DFT results

Q: What does PBEsol on rescaled r2SCAN geometries give for (111) cleavage through a layer of substitutional Pb on Ir sites in iridium (Fm-3m) (1 Pb per 4 primitive in-plane unit cells (planar density 3.91 × 10¹⁴ cm⁻²), electrically neutral cell, fracture plane between layers initially 2.22 Å apart) (remark: the same calculation in r2SCAN missed its lab check)?
A: The change in the relaxed work of separation per Pb atom (its segregation energy from the crystal to the new surface, negative if it embrittles) is -3.24 eV and the relative change in the relaxed work of separation (from the pure crystal's) is -38.4 %.